Simulation summary

α-AlF3(01-12) with one added AlF3 unit, reaction Al* + 3 F* + 3 SiH4(g) → AlH3(g) + 3 SiH3F(g) at the added Al atom (originally bonded to 5 F), 1.92 nm² cell | ωB97M-V//r2SCAN+rVV10 (remark: r2SCAN+rVV10 missed its lab check on which materials etch) | overall reaction energy per atom removed 5.06 eV
fluorinated bixbyite In2O3(111), with 3.4 F per nm², reaction In* + 3 F* + 2 HNMe2(g) → In vacancy + InF(NMe2)2(g) + 2 HF(g) at a top In atom (originally bonded to 3 O and 3 F), 1.78 nm² cell | r2SCAN+rVV10 (remark: this method missed its lab check on which materials etch) | overall reaction energy per atom removed 7.61 eV
bulk solid ZrF₄ (C2/c), etch reaction ZrF4(s) + TMEDA(g) → ZrF4(TMEDA)(g) (TMEDA = tetramethylethylenediamine) | HSE06-D3(BJ)//r2SCAN+rVV10 (remark: only r2SCAN+rVV10 has a lab check's verdict) | overall reaction energy per atom removed 0.46 eV
non-crystalline HfF₄, reaction Hf* + 4 F* + 2 Zn(C2H5)2(g) → Hf vacancy + HfF2(C2H5)2(g) + 2 ZnF(C2H5)(g) at a top Hf atom (originally bonded to 6 F), in-plane supercell area: 1.39 nm2 | r2SCAN+rVV10 (remark: this method missed its lab check on which materials etch; one site of one small amorphous model) | overall reaction energy per atom removed 5.21 eV